Simulation summary

Pb2Sn2SeS2Te [Cm] | HISS (remark: doubtful) | effective mass of electrons: 0.17 m_0
Nb3CN2 [Ima2] | SevenNet-0 (machine-learned potential) | heat of formation: -0.6 eV per atom
Ga4AlP5 [R3m] | hybrid DFT (HSE06) | calculated direct gap E_g,dir: 2.691 eV
thortveitite (scandium disilicate), -1.5% biaxial strain in the (100) plane | DD-RSH-CAM | calculated direct gap E_g,dir: 8.885 eV